Computed values

crystal; symmetry; case; functional; remark; result
Sb4Ta2O11; P-1; -1.5% biaxial strain in the (001) plane; HSE06; -; calculated direct band gap 3.718 eV
InGaAl2Sb4; R3m; -; PBEsol; -; minimum optical phonon frequency ω_min at the Γ point (imaginary modes negative) 30.80 cm-1
Ca2PdAu3In2; P3m1; +1% (0001) biaxial strain; vdW-DF; -; density of electronic states g(E) within roughly 0.2 eV on either side of the Fermi level 0.467 states/eV per atom
Y2Sc2InN5; Immm; -; PBEsol; -; volume 13 Å³/atom
Ba4Bi2Se; I4/mmm; -; PBEsol; -; heat of formation -1.1 eV/atom
RhMgIn3; Pm-3m; -; PBEsol; -; volume 26 Å³/atom
Ru6CoNi3; P4mm; -2.4% (001) biaxial strain; PBEsol; doubtful; total magnetic moment per atom 0.1 μB/atom
C6H8Al2O4; P-1; -; rVV10; -; me* 0.83 m_e
Nb2PtPd3; Pmm2; -; PBEsol; -; heat of formation -0.5 eV/atom
TiCu2Pt; P4/mmm; lattice parameters set to TiRu2Pt values; r2SCAN; -; "density of electronic states g(E) within roughly 0.2 eV on either side of the Fermi level 0.844 states/eV per atom; mean Fermi velocity ⟨vF⟩ 3.345 10⁵ m/s; spin polarisation in the vicinity of the Fermi level 26.48 %; largest local magnetic moment (spin contribution) 0.676 μB"
Ta4Nb5; I4/mmm; -; SG4; -; heat of formation 0.0 eV/atom
Ni4Al3; I4/mmm; -; r2SCAN; -; heat of formation -0.4 eV/atom
Fe2CoNiB4; Cm; -; PBEsol+DMFT; -; "largest lasting magnetic moment of any d shell in the paramagnetic regime 0.682 μB; instantaneous d-shell moment (maximum over sites) 1.804 μB; effective mass enhancement 2.236"
CdSnSeTe; -; sheet, +1% biaxial strain in its plane; r2SCAN; -; "mean nearest-neighbour (NN) spacing 2.777 Å; vertical height h between the lowest and highest atoms 5.031 Å; minimum first-shell distance around Te 2.720 Å; maximum first-shell bond length around tellurium 2.720 Å"
Ir4Fe; R-3m; -; MACE-MPA-0 (machine-learned potential); -; K0 344 GPa
LaFe3Ge2; P63/mmc; magnetic ordering: ferromagnetic; vdW-DF2; -; total magnetic moment per atom 0.9 μB/atom